Simulation summary

We ran PBEsol+D3 on CdI2-type MgI2 and found that its calculated direct band gap is 3.899 eV.